Simulation summary

PBEsol ΔSCF on r²SCAN geometries run on quartz (silicon dioxide) (space group #154), defect pair of Zr on the Si site and the Na interstitial (Zr_Si–Na_i), charge +1, atom: O with 1 Si at 1.62 Å, 1 Zr at 1.98 Å and 1 Na at 2.37 Å, 2.0 Å from the defect (remark: such values missed their lab check) finished: O 1s core-level binding energy shift from the defect-free crystal = 0.18 eV
ωB97M-V//ωB97X-D3(BJ) run on gas-phase dissociative electron attachment e⁻ + SiF4(NMe3) → SiF3(NMe3)⁻ (as loosely held pieces) + F (remark: not checked against measurements) finished: E_th (thermochemical, 0 K) = 4.78 eV
HSE06 run on InAl7N8 (space group Cm), Hf on In's site, an ordered alloy finished: d_min(Hf–N), q = +1 = 2.02 Å, off-centre displacement of the Hf atom at charge +1 = 0.04 Å
HSE06 run on wurtzite aluminum nitride (space group #186), defect pair of B on the Al site and a missing N atom (B_Al–v_N), charge-state-specific ground-state geometry (remark: not checked against measurements) finished: change in defect formation energy at -1.5% volumetric strain under hydrostatic deformation, charge state -1, Fermi level at the VBM = -68 meV, change in defect formation energy at +1.5% volumetric strain under hydrostatic deformation, charge state -1, Fermi level at the VBM = 50 meV, ΔE_form (-2% biaxial strain, (001) plane, q = -1, E_F at VBM) = 68 meV, ΔE_form (+2% biaxial strain, (001) plane, q = -1, E_F at VBM) = -249 meV, strain-induced shift in formation energy for the lowest-energy defect orientation, uniaxial stress along [100], -1% strain, q = -1, E_F = E_VBM = 11 meV, strain-induced shift in formation energy for the lowest-energy defect orientation, uniaxial stress along [100], +1% strain, q = -1, E_F = E_VBM = -66 meV
r²SCAN+rVV10//rev-vdW-DF2 run on atomic H adsorbed on Ni-terminated δ-Ni2Si(100) (axes b < a < c) precovered with 1.9 (EtCp) per nm², A = 1.57 nm² (remark: the same calculation in rev-vdW-DF2 missed its lab check on clean surfaces) finished: energy of formation from H2(g) = -0.19 eV
transition-state theory on RPBE//r²SCAN+rVV10 run on H-terminated Si(001)-(2×1), reaction SiH4(g) + H* → SiH3* + H2(g) (exchange with a surface group; the two bonds swap partners) at a surface Ge atom next to Si, surface supercell of 2.36 nm² (remark: not checked against measurements) finished: log rate (base 10, s⁻¹ per free site) with the gas at 1 Torr as the initial state, at 400 °C = -16.3, log rate (base 10, s⁻¹ per free site) with the gas at 1 Torr as the initial state, at 600 °C = -11.6, log rate (base 10, s⁻¹ per free site) with the gas at 1 Torr as the initial state, at 800 °C = -8.7, log rate (base 10, s⁻¹ per free site) with the gas at 1 Torr as the initial state, at 1000 °C = -6.6
r²SCAN+rVV10 run on Co(0001), with a full layer of H in fcc hollows, reaction BuSH → SH* + C4H9* (BuSH = butanethiol), 0.84 nm² cell (remark: this method missed its lab check on barriers) finished: activation energy from the adsorbed state = 1.91 eV, ΔE_TS (vs. separated reactants) = 1.32 eV
CCSD(T)//ωB97X-D3(BJ) run on the gas-phase dissociative ionization e⁻ + StBu → tBu⁺ + S + 2 e⁻, parent molecule: tert-butanethiyl radical (remark: not checked against measurements) finished: E_th (thermochemical, 0 K) = 9.74 eV